Simulation summary

erbium-doped wurtzite AlN (8.33% of cation sites), fully relaxed, single Al44Er4N48 SQS
functional: r2SCAN+rVV10
ρ: 4.025 g/cm3
effective polar phonon frequency for E ⊥ c: 643 cm^-1
effective polar phonon frequency parallel to c: 574 cm^-1

Al(CH3)2Cl2/NiAl(110) with mixed Al/Ni termination
functional: RPBE//rev-vdW-DF2
remark: the same calculation in rev-vdW-DF2 missed its lab check
formation energy ΔE_f with respect to solid aluminum and gaseous CH4, HCl and H2: -0.83 eV

gas-phase dissociative ionization e⁻ + BMe(OH2) → B(OH2) + CH3⁺ + 2 e⁻
functional: r2SCAN-D4//ωB97X-D3(BJ)
remark: not checked against measurements
thermodynamic threshold energy at 0 K: 13.71 eV

S at the coherent interface of Cu(111) with two sheets of h-BN, one solute atom per 0.66 nm², matched at 1:1 surface cells, rotated by 0°, BN strained by 0.7% and 0.7%
functional: r2SCAN+rVV10
remark: not checked against measurements; an idealized interface, with no sites tried inside the BN
min E_seg vs. substitutional solute in bulk Cu (E_seg < 0: segregation favored): -1.53 eV

clean alpha-Al2O3 (0001), reaction Hf(NEtMe)4 → Hf(NEtMe)3* + NEtMe* (dissociative adsorption), in-plane supercell area 1.37 nm²
functional: r2SCAN+rVV10
remark: the saddle may be that of another motion
d(Hf–O) at the TS (bond formed): 2.29 angstrom
d(N–Al) at the TS (bond formed): 1.83 angstrom
transition-state interatomic distance of the Hf–N bond broken in the reaction: 3.19 angstrom
lower bound on ν_imag at the transition state: 38 cm^-1

GaN with 33.3% cation-site Dy doping in the layered-hexagonal (h-BN-type) phase, layers held planar, fully relaxed, single Ga32Dy16N48 SQS
functional: LDA
remark: not checked against measurements
cell parameter a: 3.510 angstrom
lattice parameter c: 4.741 angstrom

single interstitial Cu atom in a-WO3, defect charge +1, E_F at mid-gap, mean over cells (lowest-energy site in each)
functional: PBEsol on r2SCAN geometries
remark: not checked against measurements; a learned potential made the glass; the glass settled further in some cells
solution energy with bulk copper as the reference state: -1.11 eV
dissolution energy with respect to a free Cu atom: -5.19 eV

isolated Mo adatom on Cu(100) whose top layer contains Si at a fraction of 1/4
functional: r2SCAN+rVV10
remark: functionals disagree on its spin; the added element's arrangement is assumed
adatom–Cu bond length (shortest) at the lowest-barrier diffusion transition state: 2.51 angstrom
saddle-point height over the outermost atom of the clean surface, lowest-energy hopping path: 2.01 angstrom
q_Bader at the saddle point of the easiest hop: 0.40 e
abs(μ_spin) on the adatom (Hirshfeld, easiest-hop saddle): 4.38 μ_B